Computed values

r2SCAN with HSE06 band edges gives Pd on Ga's site in CuAu-ordered GaAlAs2 (space group P-4m2) (an ordered alloy, with the pure elements as reservoirs) (remark: not checked against measurements) a formation energy for EF in the middle of the band gap of 2.16 eV and a favoured charge state with the Fermi energy at the middle of the band gap of -1 e. rev-vdW-DF2 with HSE06 band edges gives an Ar interstitial (Ar_i) in MgZn3Se4 (space group P-43m, no. 215) (atomically ordered alloy, each species in equilibrium with its pure elemental phase) (remark: a lower state may be missing; not checked against measurements) a formation energy for EF in the middle of the band gap of 3.24 eV and a favoured charge state with the Fermi energy at the middle of the band gap of 0.00 e. r2SCAN with HSE06 band edges gives Mo substituting for Zn (Mo_Zn) in MgZnO2 (space group Pmc2_1, no. 26) (atomically ordered alloy, each species in equilibrium with its pure elemental phase) (remark: an unsure finite-size correction; not checked against measurements) a formation energy for EF in the middle of the band gap of 0.12 eV and a favoured charge state with the Fermi energy at the middle of the band gap of 2 e. HSE06 hybrid DFT gives Ag substituting for In (Ag_In) in wurtzite indium(III) nitride (space group P6_3mc, no. 186) (using elemental reference phases for the atomic chemical potentials) (remark: an unsure finite-size correction; not checked against measurements) a formation energy for EF in the middle of the band gap of 4.41 eV, a favoured charge state with the Fermi energy at the middle of the band gap of 2 e, a defect formation energy at the valence band maximum (q = +2) of 3.73 eV and a defect formation energy at the valence band maximum (q = 0) of 4.95 eV. r2SCAN with HSE06 band edges gives a K interstitial (K_i) in InAl3P4 (space group P-43m, no. 215) (atomically ordered alloy, each species in equilibrium with its pure elemental phase) (remark: a lower state may be missing; not checked against measurements) a formation energy for EF in the middle of the band gap of 3.02 eV and a favoured charge state with the Fermi energy at the middle of the band gap of 1 e. r2SCAN+rVV10 with HSE06 band edges predicts that Nb substituting for Pb (Nb_Pb) in B1 lead sulphide (using elemental reference phases for the atomic chemical potentials) (remark: not checked against measurements) has a formation energy for EF in the middle of the band gap of -0.64 eV and a favoured charge state with the Fermi energy at the middle of the band gap of 3 e. HSE06 hybrid DFT gives Au on Mo's site in 2H-MoSe2 (space group P63/mmc) (with the pure elements as reservoirs) (remark: a hybrid suits this metal reservoir poorly; not checked against measurements) a formation energy for EF in the middle of the band gap of 5.81 eV, a favoured charge state with the Fermi energy at the middle of the band gap of -1 e, a defect formation energy at the valence band maximum (q = +1) of 5.65 eV, a defect formation energy at the valence band maximum (q = 0) of 5.88 eV and a defect formation energy at the valence band maximum (q = -1) of 6.51 eV. r2SCAN with HSE06 band edges gives interstitial O in InAlP2 (space group P-4m2) (with the pure elements as reservoirs) (remark: a lower state may be missing; not checked against measurements) a formation energy for EF in the middle of the band gap of -2.16 eV and a favoured charge state with the Fermi energy at the middle of the band gap of 0.00 e. rev-vdW-DF2 with HSE06 band edges gives Ti substituting for Al (Ti_Al) in rhombohedral lanthanum aluminum oxide (using elemental reference phases for the atomic chemical potentials) (remark: not checked against measurements) a formation energy for EF in the middle of the band gap of -0.51 eV and a favoured charge state with the Fermi energy at the middle of the band gap of 1 e. rev-vdW-DF2 with HSE06 band edges predicts that Ir on Ga's site in zinc-blende GaSb (space group F-43m) (with the pure elements as reservoirs) (remark: an unsure finite-size correction; not checked against measurements) has a formation energy for EF in the middle of the band gap of 1.62 eV and a favoured charge state with the Fermi energy at the middle of the band gap of 0.00 e. HSE06 hybrid DFT predicts that Ba substituting for B (Ba_B) in Al7BN8 (space group Cm, no. 8) (atomically ordered alloy, each species in equilibrium with its pure elemental phase) (remark: not converged with the cell's size; not checked against measurements) has a formation energy for EF in the middle of the band gap of 1.84 eV, a favoured charge state with the Fermi energy at the middle of the band gap of -1 e, a defect formation energy at the valence band maximum (q = 0) of 3.56 eV and a defect formation energy at the valence band maximum (q = -1) of 4.37 eV. HSE06 hybrid DFT predicts that P substituting for O (P_O) in B-tantalum(V) oxide (8f site, CN = 2 (Ta), mean bond length 1.92 Å, with elemental-phase reservoirs) (remark: a lower state may be missing; an unsure finite-size correction; not checked against measurements) has a formation energy for EF in the middle of the band gap of 0.73 eV. r2SCAN with HSE06 band edges predicts that Y substituting for Mg (Y_Mg) in MgZn7Se8 (space group F-43m, no. 216) (atomically ordered alloy, each species in equilibrium with its pure elemental phase) (remark: not checked against measurements) has a formation energy for EF in the middle of the band gap of -0.76 eV and a favoured charge state with the Fermi energy at the middle of the band gap of 1 e. HSE06 hybrid DFT gives Nb substituting for Ga (Nb_Ga) in Ga3AlP4 (space group P-43m, no. 215) (atomically ordered alloy, each species in equilibrium with its pure elemental phase) (remark: a hybrid suits this metal reservoir poorly; not checked against measurements) a formation energy for EF in the middle of the band gap of 1.63 eV, a favoured charge state with the Fermi energy at the middle of the band gap of 0.00 e, a defect formation energy at the valence band maximum (q = +2) of 0.83 eV, a defect formation energy at the valence band maximum (q = +1) of 0.93 eV, a defect formation energy at the valence band maximum (q = 0) of 1.63 eV and a defect formation energy at the valence band maximum (q = -1) of 3.83 eV.